Mn$_2$Sr$_2$O$_5$ (space group No. 55) by r²SCAN+U → mean net atomic charge of Sr from Bader analysis 1.60 e, mean net atomic charge of Mn from Bader analysis 1.73 e, mean net atomic charge of O from Bader analysis -1.33 e
PdIrSc$_2$ (space group No. 123) by r2SCAN meta-GGA → mean net atomic charge of Sc from Bader analysis 1.62 e, mean net atomic charge of Ir from Bader analysis -1.90 e, mean net atomic charge of Pd from Bader analysis -1.34 e
V$_2$YSi$_2$ (space group No. 139) by r2SCAN meta-GGA → mean net atomic charge of Y from Bader analysis 1.66 e, mean net atomic charge of V from Bader analysis 0.65 e, mean net atomic charge of Si from Bader analysis -1.48 e
Pd$_3$Ba$_2$Ge$_5$ (space group No. 72) by r2SCAN meta-GGA → mean net atomic charge of Ba from Bader analysis 1.25 e, mean net atomic charge of Pd from Bader analysis -0.62 e, mean net atomic charge of Ge from Bader analysis -0.13 e
PuSrBaO$_6$ (space group No. 149) by r2SCAN meta-GGA → mean net atomic charge of Ba from Bader analysis 1.69 e, mean net atomic charge of Sr from Bader analysis 1.62 e, mean net atomic charge of Pu from Bader analysis 2.81 e, mean net atomic charge of O from Bader analysis -1.02 e
CuTaTe3 (space group Pnma, no. 62) by r²SCAN+rVV10 → mean net atomic charge of Cu from Bader analysis 0.10 e, mean net atomic charge of Ta from Bader analysis 1.42 e, mean net atomic charge of Te from Bader analysis -0.51 e
Na2TbWO4(PO4) (space group Ibca) by r2SCAN meta-GGA → mean net atomic charge of Na from Bader analysis 0.91 e, mean net atomic charge of Tb from Bader analysis 2.29 e, mean net atomic charge of W from Bader analysis 2.94 e, mean net atomic charge of P from Bader analysis 3.88 e, mean net atomic charge of O from Bader analysis -1.37 e
Sn$_2$AgPtSr$_2$ (space group No. 26) by r2SCAN meta-GGA → mean net atomic charge of Sr from Bader analysis 1.37 e, mean net atomic charge of Pt from Bader analysis -1.45 e, mean net atomic charge of Ag from Bader analysis -0.77 e, mean net atomic charge of Sn from Bader analysis -0.26 e
Cr2Ni3B6 (space group Amm2) by r2SCAN meta-GGA → mean net atomic charge of Cr from Bader analysis 0.99 e, mean net atomic charge of Ni from Bader analysis 0.25 e, mean net atomic charge of B from Bader analysis -0.46 e
YMg8Ni4 (space group I4/mmm) by r2SCAN meta-GGA → mean net atomic charge of Y from Bader analysis 1.40 e, mean net atomic charge of Mg from Bader analysis 1.31 e, mean net atomic charge of Ni from Bader analysis -2.97 e
Ga$_2$Co$_3$Y (space group No. 189) by r2SCAN meta-GGA → mean net atomic charge of Y from Bader analysis 1.71 e, mean net atomic charge of Co from Bader analysis -0.42 e, mean net atomic charge of Ga from Bader analysis -0.22 e
InMg$_6$Ba$_2$ (space group No. 12) by r2SCAN meta-GGA → mean net atomic charge of Ba from Bader analysis 1.05 e, mean net atomic charge of Mg from Bader analysis 0.02 e, mean net atomic charge of In from Bader analysis -2.24 e
TaPd6Cu3 (space group P21/m) by r2SCAN meta-GGA → mean net atomic charge of Ta from Bader analysis 1.61 e, mean net atomic charge of Pd from Bader analysis -0.38 e, mean net atomic charge of Cu from Bader analysis 0.22 e
AgPtLa$_2$ (space group No. 123) by r2SCAN meta-GGA → mean net atomic charge of La from Bader analysis 1.42 e, mean net atomic charge of Pt from Bader analysis -1.72 e, mean net atomic charge of Ag from Bader analysis -1.13 e
Fe2Ni6Cu (space group C2/m) by r2SCAN meta-GGA → mean net atomic charge of Fe from Bader analysis 0.49 e, mean net atomic charge of Ni from Bader analysis -0.15 e, mean net atomic charge of Cu from Bader analysis -0.09 e
HgSbAs (space group No. 160) by r²SCAN+rVV10 → mean net atomic charge of Hg from Bader analysis -0.02 e, mean net atomic charge of Sb from Bader analysis 0.37 e, mean net atomic charge of As from Bader analysis -0.34 e
C$_{18}$H$_{36}$F$_6$N$_4$NiO$_6$S$_4$ (space group No. 2) by r²SCAN+rVV10 → mean net atomic charge of F from Bader analysis -0.68 e
BaKAsS$_4$ (space group No. 11) by r²SCAN+rVV10 → mean net atomic charge of K from Bader analysis 0.85 e, mean net atomic charge of Ba from Bader analysis 1.51 e, mean net atomic charge of As from Bader analysis 1.19 e, mean net atomic charge of S from Bader analysis -0.89 e
VW2MoCr (space group P21/m) by r2SCAN meta-GGA → mean net atomic charge of V from Bader analysis 0.75 e, mean net atomic charge of W from Bader analysis -0.31 e, mean net atomic charge of Mo from Bader analysis -0.29 e, mean net atomic charge of Cr from Bader analysis 0.15 e
Nb4MnSi3 (space group I4/mcm) by r2SCAN meta-GGA → mean net atomic charge of Nb from Bader analysis 0.80 e, mean net atomic charge of Mn from Bader analysis 0.30 e, mean net atomic charge of Si from Bader analysis -1.17 e
ScMgZn17 (space group R3m) by r2SCAN meta-GGA → mean net atomic charge of Sc from Bader analysis 1.52 e, mean net atomic charge of Mg from Bader analysis 1.59 e, mean net atomic charge of Zn from Bader analysis -0.18 e
La3NiRu (space group Pmmn) by r2SCAN meta-GGA → mean net atomic charge of La from Bader analysis 0.94 e, mean net atomic charge of Ni from Bader analysis -1.26 e, mean net atomic charge of Ru from Bader analysis -1.57 e
Al$_2$Ni$_4$Ca$_3$ (space group No. 12) by r2SCAN meta-GGA → mean net atomic charge of Ca from Bader analysis 1.32 e, mean net atomic charge of Ni from Bader analysis -1.54 e, mean net atomic charge of Al from Bader analysis 1.09 e
C$_{12}$H$_{14}$N$_2$O$_6$P$_2$Zn (space group No. 2) by r²SCAN+rVV10 → mean net atomic charge of N from Bader analysis -1.34 e, mean net atomic charge of H from Bader analysis 0.17 e, mean net atomic charge of Zn from Bader analysis 1.41 e, mean net atomic charge of C from Bader analysis 0.06 e, mean net atomic charge of P from Bader analysis 3.67 e, mean net atomic charge of O from Bader analysis -1.51 e